DFT results

interstitial H near the interfaces of SiO$_{2}$ on 4H-SiC(0001) and (000-1) (3.1 Å into the amorphous SiO$_{2}$ from interface 2, the C face, (000$\bar{1}$), of 4H-SiC against SiO$_{2}$, bonded to 1 O at charge +1, bonded to 1 O at charge -1) was studied in r2SCAN (remark: one site in one model; shallow levels aren't counted; its rebonding leaves an atom further out short of a bond; the H stays a proton, with its electrons on the stack's own atoms), where its thermodynamically stable charge state with E$_{F}$ at the 4H-SiC valence band maximum equals 0.00 e and its q at E$_{F}$ = E$_{CBM}$ (4H-SiC) equals -1 e.